Calculated properties

Calculations on the gas-phase reaction WF3I3 + HI → WF2I4 + HF with PW6B95-D3(BJ)//ωB97X-D3(BJ) (remark: the same calculation in ωB97M-V missed its lab check on transition metals' reaction enthalpies) yield a reaction enthalpy at 298 K of 18.5 kJ/mol.
Calculations on an O atom (bonded to 3 In and 1 Ga; 2.65 Å from the defect) at an O vacancy holding one H (charge -1; as H on metal; the missing O was bonded to 2 Ga; nearest metals Ga at 1.9 Å, Ga at 2.3 Å, Zn at 2.6 Å, Ga at 2.9 Å and Zn at 3.0 Å) in amorphous InGaZnO_x (In/Ga/Zn molar ratio 1/4/1) with HSE06 on r2SCAN geometries (remark: such values missed their lab check; a learned potential made the glass; metals trap two of the electrons, and in HSE06 such forms are almost never as stable as charge +1) yield a quadrupole coupling C_Q of ¹⁷O of 2.23 MHz.
With DFT-PBEsol, we obtain for the band of the antisymmetric C-H stretch of CH3 bonded to C (2 modes per cell) at the reacting site before the step Et* → CH2=CH2* + H* (earlier: Et is adsorbed alone) on clean Ru(0001) surface (1.0 nm² surface cell) (remark: not checked against measurements) an infrared intensity (per cell, field normal to the surface) of 3.3 km/mol.
Calculations on an O atom (in CO2; bonded to C, and to 2 Hf of the surface) of reacted CO2 (turned into CH2NO2 (with NH2 from the slab, on Hf)) on monoclinic HfO2(001) after amination, with bridge-bonded NH2 at 3.8 nm⁻² and bridge-bonded OH at 3.8 nm⁻² (θ = 0.95 nm⁻²) with HSE06 ΔSCF on r2SCAN+rVV10 geometries (remark: not checked against measurements; the surface is metastable, as it has a lower form; other products may be lower) yield a core-level O 1s binding-energy shift (relative to O bonded to C in gaseous CO2) of -4.57 eV.
With HSE06 + one-dimensional multiphonon theory, we obtain for Ge on Si's site next to interstitial H in β-Si3N4 [P63/m] (net spin 1 μB at charge -2 and 0 μB at charge -3, in a metastable form at charge -3) (remark: it has rearranged away from the named sites; one charge is never the lowest (negative U); the pair isn't bound at some charges; the repulsion is overstated; depends on where the coupling is taken; such values missed their lab check badly, and real capture can be far faster) a direct multiphonon capture cross-section at 300 K (electron capture at charge -2) of 2e-24 cm², a direct multiphonon capture cross-section at 450 K (electron capture at charge -2) of 1.2e-22 cm² and a direct multiphonon capture coefficient at 300 K (electron capture at charge -2) of 2.8e-17 cm³/s.
Calculations on a 4-atom Sn cluster on a free monolayer of MoS2, with one top S in 16 missing (lowest form found, unreacted with the surface) with r2SCAN+rVV10 (remark: this method missed its lab check; each separated part has a vacancy of its own; the flat form isn't level) yield a binding energy per atom against isolated adatoms (positive if bound) of -0.50 eV, an energy to detach one atom as an isolated adatom of -0.42 eV and an energy to split into adsorbed clusters of 2 and 2 atoms of -0.66 eV.
Calculations on Si3H8_ad → SiH3SiH2_ad + SiH3_ad on Br-precovered TaSi2(10-12) (Si-term., 7.9 Br_ad/nm²) (supercell area of 1.53 nm²) with r2SCAN+rVV10//rev-vdW-DF2 (remark: not checked against measurements; the surface itself rearranges; an adsorbed state may be short-lived; it may split as it lands; the layer has a lower arrangement that the search missed; may include a further rebuilding of the surface) yield a reaction energy (each species adsorbed separately) of 1.53 eV.
With r2SCAN+rVV10, we obtain for single Ta atom on suspended pristine single-layer 1H-WSe2, 4% biaxial tension applied (remark: not checked against measurements; may not be converged) a barrier to pass through the sheet from its deepest site of 4.50 eV.
With DFT-HSE06, we obtain for Sc on Y's site in cubic Y2O3 [Ia-3] (on the Y site with 6 O neighbours at a mean 2.28 Å, net spin 1 μB at charge +1 and 0 μB at charge 0) (remark: the host also self-traps holes; such energies were too low in their lab check) a vertical photoionization energy (hole release from charge +1) of 1.58 eV.
With DFT-r2SCAN, we obtain for an O atom (of a hydroxyl; neighbours In at 2.22 Å (which has 5 O), In at 2.23 Å (5 O), In at 2.23 Å (6 O); H at 1.019 Å; 1.02 Å from the defect) at interstitial H (charge +1; as a hydroxyl; nearest metals Ga at 2.4 Å, In at 2.6 Å, In at 2.6 Å, In at 2.7 Å and In at 2.9 Å) in a-In-Ga-O (cation ratio In:Ga = 1:1) (remark: such values missed their lab check; a learned potential made the glass) a quadrupole coupling C_Q of ¹⁷O of -3.39 MHz and a field-gradient asymmetry η of 0.79.
Calculations on an O atom (in C10H14InO4; bonded to C and In; one of 4 alike) of the adsorbed product of the step O-H* + In(acac)3 → O-In(acac)2* + Hacac on hydroxylated w-ZnO(0001) with a bridging OH coverage of 5.6 nm⁻² (θ = 0.92 nm⁻²) with r2SCAN on r2SCAN+rVV10 geometries (remark: the slab has an unscreened polarization field; the product may have lower forms) yield a Bader charge of O (ground state) of -1.22 e, a Bader charge of O (with the core hole, counting its charge) of -0.73 e, an adsorbate's gain of Bader electrons with the core hole (which overstates the charge transfer) of 0.16 and a range of the initial-state O 1s shifts over the like atoms (highest less lowest) of 0.27 eV.
Calculations on a Ge atom (bonded to 3 Ge at 2.53 to 2.62 Å; 0.0 Å from the defect's centre; 1.1 Å into the Ge from the interface) at a Ge dangling bond (backed by three Ge) (charge -1; 1.1 Å into the Ge from the interface) in a stack of GeO2 on Ge(001) with PBEsol ΔSCF on HSE06 geometries (remark: atoms' shifts narrowly missed their lab check; one small model of the interface) yield a core-level Ge 2p binding-energy shift (relative to the mean line inside the Ge without the defect) of -0.77 eV, an initial-state part of the Ge 2p shift (relative to the mean line inside the Ge without the defect) of -0.76 eV and a final-state (screening) part of the Ge 2p shift (relative to the mean line inside the Ge without the defect) of -0.01 eV.
Calculations on the band of the O-H stretch of OH bonded to Hf (the 2nd highest in wavenumber of 3 such; one mode per cell) at the reacting site before the step Hf-O-H* + SiH(NMe2)3 → Hf-O-SiH(NMe2)2* + HNMe2 (earlier: HfCl4 binds at O-H and loses Cl as HCl, then H2O replaces the grafted group's Cl with OH, releasing HCl (three times)) on α-cristobalite SiO2(101) with a single-silanol density of 4.9 nm⁻² (1.6 nm² surface cell) with DFT-PBEsol (remark: such values missed their lab check in r2SCAN+rVV10) yield a harmonic wavenumber of 3752 cm-1.
With ωB97X-D3(BJ), we obtain for gas-phase silyl group transfer between WBr5 and SiH2Cl2 producing W(SiHCl2)Br4 and HBr a H-Br distance (new bond in the second product) of 1.42 Å and a H-Br Mayer bond order (new bond in the second product) of 0.99.
Calculations on solid Fe(C11H19Si)2 (C11H19Si has SMILES CC(C)(C)[Si](C)(C)[c-]1cccc1) (molecular crystal, space group Pbcn, 4 formula units per primitive cell) with rev-vdW-DF2 (remark: this method missed its lab check on differences between like compounds; this functional's sublimation energies depend on the pseudopotentials) yield a static sublimation energy (no vibrations) of 140.4 kJ/mol, a sublimation enthalpy at 298 K (estimated as the static energy minus 2RT) of 135.4 kJ/mol, an energy to separate the crystal into unrelaxed molecules of 142.5 kJ/mol and an energy change of a free molecule on relaxing from its shape in the crystal of -2.1 kJ/mol.
Calculations on one impact of a neutral 25 eV F atom on free sheet of graphene (incident along the normal, aimed at a point 0.1 Å from the highest C atom, on a line that passes 0.10 Å from C at the top and 1.36 Å from C at the top, slab at 0 K, at the moment of the greatest force on the projectile) with PBEsol on r2SCAN geometries (remark: not checked against measurements; one trajectory, not a mean) yield a potential energy (relative to the slab at rest and the projectile far away) of 13.41 eV.